Simulation summary

Within HISS, interstitial H near the GeO2/Ge(001) interface (site in a-GeO2 at 1.9 Å from interface no. 2, bound to 1 O in the +1 state and to 1 Ge in the -1 state) (remark: one site in one model; shallow levels aren't counted) is found to have a charge state stable for all Fermi levels in the Ge band gap of 1 e.